- TaSb2VO10 [Amm2], +2.25% biaxial strain in the (010) plane, other dimensions held: GGA-PBEsol (remark: doubtful: the differences between the cells may be largely numerical noise or rounding) electron band mass 0.47 m_e
- α-quartz silica: GGA-PBE electron band mass 0.51 m_e; vs measured: SiO2 (amorphous): electron mass 0.5 m_e (film, tunnelling effective mass, thermally grown thin oxide, Fowler-Nordheim tunnelling)
- Ga₂AlPAs₂ [P3m1]: AM05 electron band mass 0.07 m_e
- Cd₂As₃I [C2/c], (001)-plane biaxial strain: +4.5%: GGA-PBEsol electron band mass 0.30 m_e
- BaPbZr₂O₆ [Pmm2]: r²SCAN electron band mass 0.69 m_e
- ordered Ge₀.₂₅Si₀.₇₅O₂ [P3], P = 3 GPa: r²SCAN electron band mass 0.59 m_e
- ordered Cd₀.₂₅Zn₀.₇₅S [P3m1], (0001) plane strained biaxially by +2%, remaining dimensions unchanged: GGA-PBEsol electron band mass 0.15 m_e
- Zn2SnGeO6 [R3]: GGA-PBE electron band mass 0.19 m_e
- B₆N₅P [P-6m2]: r2SCAN+D3(BJ) electron band mass 0.09 m_e
- SnGe2SiO8 [C2/m], +0.5% biaxial strain in the (001) plane: r²SCAN electron band mass 0.28 m_e
- PbHgS₂ [R3m]: revPBE+D3(BJ) electron band mass 0.23 m_e
- M'-yttrium tantalate [P2/c], (100)-plane biaxial strain: +3%: LDA electron band mass 1.67 m_e